DFT results

compound & symmetry & case & theory & computed band gap [eV] & measured \\
\hline
Ti2TaMo3 & Cmmm & -1% uniaxial strain along [100] & DFT-HSE06 & 0.00 & - \\
tetragonal Ti3Nb3W2Al4 & I4/mmm & - & DFT-HSE06 & 0.00 & - \\
Rb5NaC2O6F2 & Pm & - & DFT-HSE06 & 4.73 & - \\
orthorhombic Cs2SrI3Cl & Immm & - & DFT-HSE06 & 4.93 & - \\
MgPb2Zn2Se5 & I-4m2 & - & DFT-HSE06 & 0.96 & - \\
trigonal Pd2AuIn3 & P-3m1 & - & DFT-HSE06 & 0.00 & - \\
LiCuIn2Te2Se2 & Fmm2 & - & GW (G₀W₀@HSE06) & 1.09 & - \\
cubic Ba2AlNbO6 & Fm-3m & at the lattice parameters of Ba2AlBiO6 & HSEsol & 4.53 & - \\
monoclinic Cd6SeS3Te2 & C2 & sheared by +2.4% between the [100] and [010] axes & CAM-B3LYP & 4.07 & - \\
orthorhombic GeS2 & Pnnm & at the lattice parameters of PbS2 & DFT-HSE06 & 1.18 & unstrained GeS2 (phase not stated): band gap = 3.4 eV \\
tetragonal Li5AgSb2O8 & P-4 & - & DFT-HSE06 & 2.50 & - \\
cubic Cs2RbRhCl6 & Fm-3m & - & PBEsol+DMFT & 2.12 & - \\
LuNi4In & F-43m & - & PBEsol+DMFT & 0.00 & - \\
MgZn2PBr3 & Pm & - & evGW@r²SCAN & 4.00 & - \\
rhombohedral Ge3N2 & R-3m & - & revTPSS & 0.00 & - \\
InBPSb & R3m & - & MS2 & 0.00 & - \\
rhombohedral Ba3Sc4O9 & R-3 & +4.5% (11-20) biaxial strain, out-of-plane dimension fixed & DFT (LDA) & 3.14 & - \\
tetragonal FeSi2 & - & -2.4% (001) biaxial strain, out-of-plane dimension fixed & DFT (LDA) & 0.00 & unstrained FeSi2 (β, Cmce): band gap = 0.85 eV (direct, approximate) \\
AlN & F-43m & +2.25% shear strain between [110] and [001] & vdW-DF-cx & 3.16 & unstrained AlN (zinc blende, F-43m): band gap = 5.34 eV (indirect) \\
tetragonal HfZrZnAg & P4mm & - & DFT-HSE06 & 0.00 & - \\
tetragonal MgZnSn2As4 & I-4 & +2% biaxial strain parallel to (100) & LC-ωPBE & 5.23 & - \\
MgZrZn & P4/nmm & +3.6% biaxial strain in the (001) plane & DFT-HSE06 & 0.00 & - \\
tetragonal Y4Ru3Pd & P4/mmm & - & DFT-HSE06 & 0.00 & - \\
orthorhombic Cs2PbBrI3 & Immm & +1.6% biaxial strain parallel to (001) & DFT-HSE06 & 2.55 & - \\